CaMgTi₂O₆ (Pmn2₁) | HSE06 hybrid DFT | calculated bandgap energy: 4.12 eV
Pt5Se9Te (P1) | rVV10 | density of states within about 0.4 eV of the Fermi energy: 0.322 states/eV per atom
orthorhombic platinum monosilicide (Pnma), Pd on the Si site, 1 in 16 | r2SCAN meta-GGA | density of states within about 0.4 eV of the Fermi energy: 0.208 states/eV per atom
Zr₂TiGeO₈ (Cmmm), N on the O site (next to 1 Ge and 2 Zr), 1 in 32 | r2SCAN meta-GGA | cell spin magnetic moment: 1 μB | largest local spin magnetic moment μ_spin: 0.660 μB
Chevrel phase CaMo₆S₈, Se on the S site (next to 1 Ca and 3 Mo), 1 in 16 | r2SCAN meta-GGA | density of states within about 0.4 eV of the Fermi energy: 0.504 states/eV per atom
Sr₂Bi₂O₇ (Imma), Y on the Sr site (site 1 of 2), 1 in 8 | BLYP | calculated HOMO-LUMO gap: 0.000 eV
WAl4 (P1), Bi substituting for W (11-fold site), 1 in 6 | HSE06 hybrid DFT | density of states within about 0.4 eV of the Fermi energy: 0.239 states/eV per atom
BaLaZn₂Si₂ (P-3m1) | vdW-DF2 | density of states within about 0.4 eV of the Fermi energy: 0.524 states/eV per atom
hcp Au (P63/mmc), (11-20) surface, 7.2 Å film | DFT-LDA (remark: doubtful) | density of states within about 0.2 eV of the Fermi energy: 0.265 states/eV per atom
La₂Sc₄Ge₃O₂ (I4/mmm) | r2SCAN meta-GGA | density of states within about 0.4 eV of the Fermi energy: 0.560 states/eV per atom
ordered Sc₀.₂In₀.₆Ga₀.₂N (R3m) | HSE06 hybrid DFT | calculated maximum gap around the Fermi energy: 1.454 eV | calculated HOMO-LUMO gap: 1.454 eV
Y₃PtAu₂In₃(10-10) slab (P-62m), 13.3 Å film | r2SCAN meta-GGA | specific surface energy: 1.41 J/m2
RbCa₂Cl₅(100) slab (Immm), 8.4 Å film | BLYP+D3(BJ) | ionisation energy: 6.23 eV
BaDy₂NiO₅(100) slab (Immm), 5.6 Å film | DFT (PBEsol) | average nearest-neighbor distance: 2.163 Å | slab thickness between the outermost nuclei: 4.318 Å | shortest interatomic contact: 1.855 Å
Ga₂V₂O₇(110) slab (C2/m), 4.9 Å film | r²SCAN+rVV10 | largest local spin magnetic moment μ_spin: 0.824 μB
SrPb₂V₂O₈ (R-3m) | LAK (remark: doubtful: it includes the strain energy of another functional's geometry) | enthalpy of formation: -2.53 eV/atom
Ta₂NbWSi₈ (P2/m), neutral Nb-on-Ta antisite (site 2 of 2), 24-atom cell | r2SCAN meta-GGA | density of states within about 0.4 eV of the Fermi energy: 0.249 states/eV per atom
LiCd₂GaS₄ (I-42m), neutral Cd monovacancy, 32-atom cell, from the pure elements | r2SCAN meta-GGA | formation energy E_f: 4.57 eV
MgZnGeO₄ (Imma) | DFT (PBEsol) | mean atomic volume: 10.2 Å3/atom
La3Pd2NiSn3 (P31m), Sb substituting for Sn, 1 in 9 | DFT-LDA | density of states within about 0.4 eV of the Fermi energy: 0.486 states/eV per atom
ZrCo₂P₂ (I4/mmm) | DFT (PBEsol) | bulk modulus B0: 215 GPa
Mn2Co3Al (Cmmm), (010) surface, 11.9 Å film | r2SCAN meta-GGA | specific surface energy: 2.73 J/m2
VCr(111) slab (Fd-3m), 13.3 Å film | r²SCAN+rVV10 | electron work function: 4.17 eV
Hf3Ru4Al (Pmmm) | r2SCAN meta-GGA | enthalpy of formation: -0.84 eV/atom
TiAg2Al9 (P4/mmm), Zn substituting for Ag, 1 in 8 | r²SCAN+rVV10 | density of states within about 0.4 eV of the Fermi energy: 0.385 states/eV per atom
YZrGe(001) slab (I4/mmm), 7.9 Å film | DFT (PBEsol) | calculated bandgap energy: 0.00 eV
ordered In₀.₅Al₀.₅Sb(100) slab (P-4m2), 20.2 Å film | HSE06 hybrid DFT | calculated bandgap energy: 1.16 eV
ScTi₄Ir₅(101) slab (P4/mmm), 8.7 Å film | r2SCAN meta-GGA | electron work function: 3.82 eV
damiaoite (PtIn₂), Ga on the In site, 2.5% Ga | r2SCAN meta-GGA | density of states within about 0.4 eV of the Fermi energy: 0.375 states/eV per atom
Ga₃B₂As₅ (Imm2) | DFT (PBEsol) (remark: doubtful: it relaxed to a cell whose proportions differ from the given one's by over 8%) | calculated maximum gap around the Fermi energy: 0.471 eV | calculated HOMO-LUMO gap: 0.471 eV
WIr₂Ga (P4/mmm) | DFT (PBEsol) | mean atomic volume: 14.2 Å3/atom
ordered Cs₀.₅Rb₀.₅MgP (P4mm) | DFT (PBEsol) | hole eff. mass (directional harmonic avg.): 0.735 mₑ | mixing energy relative to CsMgP and RbMgP in the P4/nmm structure: 3.715 meV/atom